optB88-vdW predicts that Zn substituting for Li (ZnLi) in elpasolite K₂LiAlH₆ (1 out of 4) has a calculated largest energy gap near the Fermi level of 1.772 eV and a calculated energy gap between occupied and unoccupied states of 0.000 eV.

r2SCAN meta-GGA predicts that sodium sulfite (#147) has a lattice constant a of 5.449 Å and a length of lattice vector c of 6.055 Å. When it is measured, a = 5.459, c = 6.179 Å (single crystal, X-ray diffraction).